Computed values

Crystal & Symmetry & System & Method & Remark & Result \\
\hline
Al$_{2}$PAs & Ima2, orthorhombic & - & SevenNet-l3i5 (machine-learned potential) & - & average volume per atom 22.0 Å^3/atom \\
TiCrN2 & P3m1 & - & DFT (PBEsol) & - & magnetic moment per atom 0.54 μ_B/atom \\
ZnCd$_{2}$S$_{3}$ & P3m1, trigonal & - & hybrid DFT (HSE06) & - & computed direct gap E$_{g}$,dir 2.249 eV \\
Ti$_{3}$Sr$_{2}$BaO$_{9}$ & P$\bar{3}$m1, trigonal & under biaxial strain of +0.5% in the (0001) plane & mBJ & doubtful: the result may have an error that comes from the set-up or the analysis & electron effective mass m* 0.79 m₀ \\